{"formula": "amorphous InGaZnO4 generated with a cooling rate of 3 K/ps", "case": "H atom (neighbours Zn at 1.75 Å (which has 3 O), In at 1.92 Å (5 O); nearest O at 2.75 and 2.77 Å) at an O vacancy holding one H (charge +1; as H on metal; the missing O was bonded to 3 In and 1 Zn; nearest metals Zn at 2.0 Å, In at 2.0 Å, In at 2.7 Å, In at 3.1 Å and Ga at 3.3 Å)", "xc": "LAK on r2SCAN geometries", "remark": "such values missed their lab check, which had only other elements; a learned potential made the glass", "electric quadrupole coupling constant C_Q of the ²H nucleus [MHz]": 0.060, "quadrupolar asymmetry parameter η_Q": 0.07}